Formula, Space group, Case, Functional, Remark, Result, measured
stannite-type SnZnAg2S4, -, (110)-plane biaxial strain: -1%, HSE06, -, lattice constant a 5.512 Å; lattice constant c 12.10 Å; density 4.772 g/cm³; mean distance to the nearest neighbour 2.415 Å; shortest distance from Ag to its first shell of neighbours 2.545 Å; longest distance from Ag to its first shell of neighbours 2.554 Å, "unstrained SnZnAg2S4 (pirquitasite, I-4): density = 4.822 g/cm³ (calculated from X-ray cell, X-ray diffraction); unstrained SnZnAg2S4 (pirquitasite, stannite type, I-42m): a = 5.786, c = 10.829 Å"
HfCl3Br, Pmn21, -, HSE06+D3(BJ), without LO-TO splitting, top optical phonon 395 cm⁻¹, -
ordered ZrW0.5Mo1.5N3, P312, -, LDA, -, calculated band gap 0.00 eV, -
Sn3Ag2, P-3m1, -, vdW-DF2, -, volume 29.1 Å³ per atom, -
ordered Cd0.25Hg0.75S0.25Te0.75, Amm2, (001)-plane biaxial strain: -0.8%, r2SCAN, without LO-TO splitting, top optical phonon 213 cm⁻¹, -
Ba3Y, P-6m2, -, SevenNet-0 (machine-learned potential), without LO-TO splitting, top optical phonon 83 cm⁻¹, -
zinc blende BeS, F-43m, +2% [110] uniaxial strain, r2SCAN+D3(BJ), -, volume 14.5 Å³ per atom, -
15R-SiC, -, (11-20)-plane biaxial strain: +0.8%, PBEsol, without LO-TO splitting, top optical phonon 907 cm⁻¹, "unstrained SiC (15R, R3m): highest zone-centre phonon = 965 cm⁻¹ (Raman)"
InBSb2, P-4m2, +1.6% [001] uniaxial strain, HSE06, -, calculated band gap 0.00 eV, -
Re3TaTi2, P3m1, -, r2SCAN, -, energy of formation -0.37 eV per atom, -
RbIO3, R3m, -, r2SCAN, -, energy of formation -1.05 eV per atom, -
Ga2Al2P3Sb, Cm, -, PET-OMat-S (machine-learned potential), -, transverse speed of sound in a polycrystal 3.274 km/s; elastic Debye temperature 381.0 K, -